DFT results

Calculations on the reaction Hf(OtBu)4 → Hf(OtBu)3* + OtBu* (Hf(OtBu)4 = tetrakis(tert-butoxo)hafnium) at a full inhibitor layer of butylphosphonic acid (bound by BuPO3H2 → PC4H10O3* + ½ H2; 5.7 per nm²), less one molecule per cell, on bare ruthenium(0001) (1.57 nm² cell) with r²SCAN+rVV10 (remark: not checked against measurements; a surface atom is drawn up, over an unknown barrier; from a constrained structure, not a true saddle; the reference layer relaxed to a lower form) yield a transition-state energy relative to the separated reactants of 6.86 eV, a transition-state energy relative to the adsorbed state of 7.74 eV and an E_TS(inhibited) − E_TS(uninhibited), each at its best site of 9.31 eV. With r²SCAN+rVV10, we obtain for the reaction O-H* + Hf(MeCp)2Me2 → O-Hf(MeCp)2Me* + CH4 (Hf(MeCp)2Me2 = dimethylbis(methylcyclopentadienyl)hafnium) at a full inhibitor layer of butanethiol (bound by BuSH + OH* → C4H9S* + H2O; 3.3 per nm²) on a-HfO2 slab with 6.7 surface OH per nm² (1.19 nm² cell) (remark: not checked against measurements; a surface atom is drawn up, over an unknown barrier; an unconfirmed saddle; one patch of a glass that a learned potential made) a transition-state energy relative to the separated reactants of 1.44 eV, a transition-state energy relative to the adsorbed state of 2.25 eV and an E_TS(inhibited) − E_TS(uninhibited), each at its best site of 1.96 eV. Calculations on the reaction Mo(CO)6 → Mo(CO)5* + CO at a full inhibitor layer of hexafluoroacetylacetone (enol) (bound by Hhfac + OH* → C5HO2F6* + H2O; 2.7 per nm²) on a-Al2O3 slab with 7.2 surface OH per nm² (1.11 nm² cell) with HSE06-D3(BJ)//r²SCAN+rVV10 (remark: not checked against measurements; from a constrained structure, not a true saddle; one patch of a glass that a learned potential made; the slab has a lower form) yield a transition-state energy relative to the separated reactants of 7.36 eV and a transition-state energy relative to the adsorbed state of 7.80 eV. With HSE06-D3(BJ)//r²SCAN+rVV10, we obtain for the reaction [C4H11O2Si]* + Ru(tmm)(CO)3 → [C4H11O2Si]Ru(tmm)(CO)2* + CO (Ru(tmm)(CO)3 = tricarbonyl(trimethylenemethane)ruthenium) at a full inhibitor layer of butyltrihydroxysilane (bound by Si(nBu)(OH)3 + H* → SiC4H11O2* + H2O; 2.8 per nm²) on a-SiO2 slab with 4.1 surface OH per nm² (1.45 nm² cell) (remark: not checked against measurements; an unconfirmed saddle; one patch of a glass that a learned potential made; the slab has a lower form) a transition-state energy relative to the separated reactants of 1.06 eV and a transition-state energy relative to the adsorbed state of 1.73 eV. With optB88-vdW//r²SCAN+rVV10, we obtain for the reaction [C5H7O2]* + Hf(NMe2)4 → NMe2* + [C5H7O2]Hf(NMe2)3* (Hf(NMe2)4 = tetrakis(dimethylamido)hafnium) at a full inhibitor layer of acetylacetone (enol) (bound by Hacac → C5H7O2* + ½ H2; 2.7 per nm²), less one molecule per cell, on bare cobalt(0001) (1.47 nm² cell) (remark: not checked against measurements; from a constrained structure, not a true saddle) a transition-state energy relative to the separated reactants of -0.31 eV and a transition-state energy relative to the adsorbed state of 0.41 eV. Calculations on the reaction [CH3O3S]* + Ru(EtCp)2 → EtCp* + [CH3O3S]Ru(EtCp) (Ru(EtCp)2 = bis(ethylcyclopentadienyl)ruthenium) at a full inhibitor layer of methanesulfonic acid (bound by MeSO3H + NH2* → CH3SO3* + NH3; 3.4 per nm²) on NH2/NH-terminated amorphous Si3N4 (4.3 NH2/nm², 4.3 NH/nm²) (1.16 nm² cell) with r²SCAN+rVV10 (remark: not checked against measurements; from a constrained structure, not a true saddle; its edge-sharing tetrahedra may be unusually reactive; one patch of a glass that a learned potential made; the slab has a lower form) yield a transition-state energy relative to the separated reactants of 5.14 eV and a transition-state energy relative to the adsorbed state of 5.92 eV. Calculations on the reaction MoO2(acac)2 → C10H13MoO6* + H* (by C-H scission; MoO2(acac)2 = bis(acetylacetonato)dioxomolybdenum) at a full inhibitor layer of aniline (bound by aniline → C6H6N* + ½ H2; 2.0 per nm²) on bare tungsten(110) (1.48 nm² cell) with optB88-vdW//r²SCAN+rVV10 (remark: not checked against measurements) yield a transition-state energy relative to the separated reactants of -2.35 eV, a transition-state energy relative to the adsorbed state of 1.83 eV, an E_TS(inhibited) − E_TS(uninhibited), each at its best site of 2.83 eV and a ΔE_r for forming the adsorbed products from the non-interacting reactants of -3.63 eV. With optB88-vdW//r²SCAN+rVV10, we obtain for the reaction [C5H7O2]* + Mo(NtBu)2(NMe2)2 → NMe2* + [C5H7O2]Mo(NtBu)2(NMe2)* (Mo(NtBu)2(NMe2)2 = bis(tert-butylimido)bis(dimethylamido)molybdenum) at a full inhibitor layer of acetylacetone (enol) (bound by Hacac → C5H7O2* + ½ H2; 3.3 per nm²) on bare molybdenum(110) (1.54 nm² cell) (remark: not checked against measurements; from a constrained structure, not a true saddle) a transition-state energy relative to the separated reactants of 3.66 eV and a transition-state energy relative to the adsorbed state of 4.65 eV. Calculations on the reaction Mo(NtBu)2(NMe2)2 → Mo(NtBu)2(NMe2)* + NMe2* (Mo(NtBu)2(NMe2)2 = bis(tert-butylimido)bis(dimethylamido)molybdenum) at a full inhibitor layer of ethanol (bound by EtOH → C2H5O* + ½ H2; 6.7 per nm²), less one molecule per cell, on bare TiN(100) (1.78 nm² cell) with r²SCAN+rVV10 (remark: not checked against measurements) yield a transition-state energy relative to the separated reactants of 1.12 eV, a transition-state energy relative to the adsorbed state of 1.83 eV and an E_TS(inhibited) − E_TS(uninhibited), each at its best site of 4.14 eV.